* clean (110) surface of molybdenum, reaction [C5H7O2]* + Hf(NMe2)4 → NMe2* + [C5H7O2]Hf(NMe2)3* (Hf(NMe2)4 = tetrakis(dimethylamido)hafnium) at a full inhibitor layer of acetylacetone (enol) (bound by Hacac → C5H7O2* + ½ H2; 3.3 per nm²), supercell area 1.54 nm², p$_{gas}$ = 10 Pa: transition-state theory on r2SCAN+rVV10 (remark: not checked against measurements; a higher saddle may lie on the way; an unconfirmed saddle; the product can fall back, so it assumes a further step that takes 1 s; with estimated vibrations) log10(net TOF / s⁻¹) at 150 °C, without competing reactions -32.7, log10(net TOF / s⁻¹) at 250 °C, without competing reactions -30.1, log10(net TOF / s⁻¹) at 350 °C, without competing reactions -28.3
* amorphous Ta$_2$O$_5$ with 4.7 OH per 100 Å² of surface, reaction O-[C4H12NSi]* + Ru(EtCp)2 → O-Ru(EtCp)* + [C4H12NSi]EtCp (Ru(EtCp)2 = bis(ethylcyclopentadienyl)ruthenium) at a full inhibitor layer of bis(dimethylamino)dimethylsilane (bound by SiMe2(NMe2)2 + H* → SiC4H12N* + C2H7N; 3.1 per nm²), supercell area 1.27 nm², p$_{gas}$ = 10 Pa: transition-state theory on optB88-vdW//r2SCAN+rVV10 (remark: not checked against measurements; from a constrained structure, not a true saddle; one patch of a glass that a learned potential made; the final products' energy is unknown; the slab has a lower form; with estimated vibrations) log10(net TOF / s⁻¹) at 150 °C, without competing reactions -62.4, log10(net TOF / s⁻¹) at 250 °C, without competing reactions -50.9, log10(net TOF / s⁻¹) at 350 °C, without competing reactions -43.1
* amorphous SiO$_2$ with 4.1 OH per 100 Å² of surface, reaction [C2H5O]* + MoCl5 → Cl* + [C2H5O]MoCl4 at a full inhibitor layer of ethanol (bound by EtOH + OH* → C2H5O* + H2O; 3.4 per nm²), less one molecule per cell,, supercell area 1.45 nm², p$_{gas}$ = 10 Pa: transition-state theory on rev-vdW-DF2//r2SCAN+rVV10 (remark: not checked against measurements; one patch of a glass that a learned potential made; the slab has a lower form; with estimated vibrations) log10(net TOF / s⁻¹) at 250 °C, without competing reactions -5.4, log10(net TOF / s⁻¹) at 400 °C, without competing reactions -4.3, log10(net TOF / s⁻¹) at 550 °C, without competing reactions -3.6
* amorphous TiO2 with 4.1 OH per nm², reaction O-H* + Ru(tmm)(CO)3 → O-Ru(CO)3(tmm·H)* (Ru(tmm)(CO)3 = tricarbonyl(trimethylenemethane)ruthenium) at a full inhibitor layer of pyridine (bound by pyridine + H* → C5H6N*; 1.4 per nm²), 1.46 nm² cell, gas at 10 Pa: transition-state theory on ωB97M-V//r2SCAN+rVV10 (remark: not checked against measurements; a higher saddle may lie on the way; an unconfirmed saddle; one patch of a glass that a learned potential made; the product can fall back, so it assumes a further step that takes 1 s; the reference layer relaxed to a lower form; with estimated vibrations) log10(net TOF / s⁻¹) at 150 °C, without competing reactions -8.5, log10(net TOF / s⁻¹) at 250 °C, without competing reactions -9.6, log10(net TOF / s⁻¹) at 350 °C, without competing reactions -10.3
* bare TiN(100) surface, reaction MoO2Cl2 → MoO2Cl* + Cl* at a full inhibitor layer of bis(dimethylamino)dimethylsilane (bound by SiMe2(NMe2)2 → SiC4H12N* + C2H6N*; 1.1 per nm²), less one molecule per cell,, supercell area 1.78 nm², p$_{gas}$ = 10 Pa: transition-state theory on r2SCAN+rVV10 (remark: not checked against measurements; its electronic state is in doubt; the product can fall back, so it assumes a further step that takes 1 s; with estimated vibrations) log10(net TOF / s⁻¹) at 250 °C, without competing reactions -5.2, log10(net TOF / s⁻¹) at 400 °C, without competing reactions -3.8, log10(net TOF / s⁻¹) at 550 °C, without competing reactions -2.9
* amorphous WO3 with 4.1 OH per nm² (a model of tungsten's native oxide), reaction [C4H12NSi]H* + Hf(NMe2)4 → [C4H12NSi]Hf(NMe2)3* + HNMe2 (Hf(NMe2)4 = tetrakis(dimethylamido)hafnium) at a full inhibitor layer of bis(dimethylamino)dimethylsilane (bound by SiMe2(NMe2)2 + 2 H* → SiC4H13N* + C2H7N; 2.0 per nm²), less one molecule per cell,, 1.46 nm² cell, gas at 10 Pa: transition-state theory on HSE06-D3(BJ)//r2SCAN+rVV10 (remark: not checked against measurements; one patch of a glass that a learned potential made; with estimated vibrations) log10(net TOF / s⁻¹) at 150 °C, without competing reactions -3.7, log10(net TOF / s⁻¹) at 250 °C, without competing reactions -3.8, log10(net TOF / s⁻¹) at 350 °C, without competing reactions -3.8
* amorphous Al$_2$O$_3$ with 7.2 OH per 100 Å² of surface, reaction O-H* + Hf(NMe2)4 → O-Hf(NMe2)3* + HNMe2 (Hf(NMe2)4 = tetrakis(dimethylamido)hafnium) at a full inhibitor layer of (dimethylamino)trimethylsilane (bound by SiMe3(NMe2) + H* → SiC3H9* + C2H7N; 2.7 per nm²), supercell area 1.11 nm², p$_{gas}$ = 10 Pa: transition-state theory on rev-vdW-DF2//r2SCAN+rVV10 (remark: not checked against measurements; one patch of a glass that a learned potential made; the slab has a lower form; with estimated vibrations) log10(net TOF / s⁻¹) at 150 °C, without competing reactions -22.4, log10(net TOF / s⁻¹) at 250 °C, without competing reactions -19.2, log10(net TOF / s⁻¹) at 350 °C, without competing reactions -16.9
* amorphous MoO$_3$, OH coverage 4.1 nm⁻² (native MoOx model), reaction Hf(NMe2)4 → Hf(NMe2)3* + NMe2* (Hf(NMe2)4 = tetrakis(dimethylamido)hafnium), supercell area 1.46 nm², p$_{gas}$ = 10 Pa: transition-state theory on rev-vdW-DF2//r2SCAN+rVV10 (remark: this method missed its lab check on sticking probabilities; a structure isn't fully relaxed; an electron probably moves on adsorption; crowded by its periodic images; from a constrained structure, not a true saddle; its electronic state is in doubt; one patch of a glass that a learned potential made; with estimated vibrations) log10(net TOF / s⁻¹) at 150 °C, without competing reactions 3.6, log10(net TOF / s⁻¹) at 250 °C, without competing reactions 4.1, log10(net TOF / s⁻¹) at 350 °C, without competing reactions 3.7, log10(net TOF / s⁻¹) at 450 °C, without competing reactions 2.2